1. 4H-SiC (P63mc), F on C's site next to a vacancy of Si, 4H polytype, charge -2, spin 1/2, on the hexagonal site of Si and the quasi-cubic site of C, about C1 symmetry, nucleus: C with 4 Si at 1.88 to 1.92 Å, 2.91 Å from the atom with the most spin: DD-PBE0 on HSE06 geometries ¹³C isotropic hyperfine parameter a_iso 18.2 MHz, dipolar ¹³C hyperfine coupling constant T (A∥ = a_iso + 2T) 3.75 MHz, spin-up minus spin-down electron count in the atom's Voronoi cell 0.035 electrons